DFT (PBE) gives a 2D sheet of magnesium tin bromide Mg2SnBr6 a valence band maximum below the vacuum level of 6.41 eV. DFT (PBEsol) predicts that a 2D sheet of GeSc2Te4 has a valence band maximum below the vacuum level of 5.30 eV. DFT (PBEsol) gives a sheet of LiAlBr4 (on the lattice of LiAlCl4) a valence band maximum below the vacuum level of 6.16 eV. SCAN gives a sheet of GeBi2Te4 a valence band maximum below the vacuum level of 5.29 eV. DFT-LDA gives a 2D sheet of ordered SnS0.5Se0.5 (in the Ge2SSe lattice) a valence band maximum below the vacuum level of 4.38 eV. HSE06 hybrid DFT predicts that a 2D sheet of gallium monotelluride (GaTe) (biaxially strained in plane by +0.75%) has a valence band maximum below the vacuum level of 5.68 eV. HSE06 hybrid DFT gives a 2D sheet of InSb3Te6 (remark: doubtful) a valence band maximum below the vacuum level of 5.41 eV. DFT (PBE) predicts that a 2D sheet of ScSb3Se2Te4 (+4.8% in-plane uniaxial strain perpendicular to the shortest lattice vector, other dimensions fixed) (remark: doubtful) has a valence band maximum below the vacuum level of 4.98 eV.